DFT results

When ordered Pt₂Ge₀.₅Si₀.₅ (space group P4/mmm) is calculated with r2SCAN, the intensity reflection coefficient at 450 nm is 53 %, the intensity reflection coefficient at 550 nm is 60 %, the intensity reflection coefficient at 633 nm is 63 % and the intensity reflection coefficient at 650 nm is 64 %.
When Ni₇Pd (space group P6̄m2) is calculated with r2SCAN, the lightness (L*) is 87, the color coordinate a* is 0.00, the b* is 3 and the chroma C* is 3.
When Lu₂(CN₂)₃ (space group R32) is calculated with r2SCAN, the electron band mass is 1.90 m_e.
When La4Au2N (space group Cmce) is calculated with r2SCAN, the formation energy from the elements is -0.95 eV per atom.
We ran r2SCAN on Rh2Al9 (space group P21/c) and found that its intensity reflection coefficient at 450 nm is 63 %, its intensity reflection coefficient at 550 nm is 58 %, its intensity reflection coefficient at 633 nm is 57 % and its intensity reflection coefficient at 650 nm is 58 %.
When Mg₃IrPd₂ (space group Cmmm) is calculated with r2SCAN, the bare plasma frequency ωpl is 5.46 eV, the r.m.s. Fermi speed is 8.79 ×10⁵ m/s, the bulk resistivity × electron mean free path is 15.5 ×10⁻¹⁶ Ω m², the minimum unscreened plasma frequency is 5.21 eV, the largest principal value of ωp is 5.63 eV and the ρ0λ along the best axis is 14.7 ×10⁻¹⁶ Ω m².
We ran r2SCAN+rVV10 shifted to the HSE06 gap on NaLiCdBr₄ (space group Imma) and found that its static refractive index n(0) is 1.82, its ion-clamped dielectric constant is 3.31, its optical constant n at 589 nm is 1.86, its long-wavelength refractive-index anisotropy is 0.024, its optical birefringence at 589 nm is 0.027 and its νd is 29.
We ran r2SCAN on Fe3Co (space group Pmma) (remark: metallic, and in good metals electrons carry most of the heat) and found that its ratio of bulk modulus to shear modulus is 1.96, its P-wave velocity VP is 6.35 km s⁻¹, its shear sound velocity is 3.50 km s⁻¹, its average speed of sound is 3.90 km s⁻¹, its Debye characteristic temperature is 515 K and its κ_min is 1.5 W m-1 K-1.
When Zr₆ZnSn₂ (space group P6̄2m) is calculated with r2SCAN, the imaginary part of the interband dielectric function at 3 eV is 15 and the imaginary part of the interband dielectric function at 5 eV is 7.5.
When PrCuAl₃ (space group I4mm) is calculated with r2SCAN, the number of 5d electrons per praseodymium atom in filled states is 2.4, the band center ε_5d − EF of occupied Pr states is -2.03 eV, the number of 3d electrons per copper atom in filled states is 9.7, the band center ε_3d − EF of occupied Cu states is -3.68 eV, the number of 3p electrons per aluminum atom in filled states is 2.2 and the band center ε_3p − EF of occupied Al states is -2.93 eV.
We ran HSE06 on KMg₄Mn₆O₁₅ (space group Im3̄m) and found that its calculated band gap is 0.00 eV.
When BaIn (space group I4/mmm) is calculated with r2SCAN, the formation energy from the elements is -0.57 eV per atom.